Crystal  Case  Method  Remark  Absolute IR intensity A per cell (E-field perpendicular to the surface) [km/mol]
α-cristobalite SiO2(101) with 4.9 single silanols per nm²  band of the bend of OH bonded to Si (mixed with the Si-O stretch of OH bonded to Si; motion of the slab's own bonds; 2 modes per cell) at the reacting site before the step O-H* + HfCl4 → O-HfCl3* + HCl, 1.6 nm² cell  r2SCAN+rVV10  not checked against measurements  2.3